Computed values

Calculations on the (11-20) surface of EuGe2 (europium digermanide) (P6/mmm) (d_slab = 11.0 Å) with MACE-MPA-0 (machine-learned potential) yield a surface energy of 0.49 J/m².

Calculations on MoSeTe (R3m) with PBE+D3(BJ) yield an incompressibility of 54 GPa.

Calculations on ordered Sn0.5Ge0.5O2 (010) (P2_1/c) (d_slab = 4.7 Å) with PBE0@PBE yield an ionization potential of 9.93 eV.

Calculations on a Cs atom occupying a Ba lattice site (CsBa) in ThCr2Si2-type BaPd2As2 (substitution level 1/5) with GGA-PBEsol yield a D(E) averaged from about 0.4 eV below to about 0.4 eV above EF of 0.568 states/eV per atom.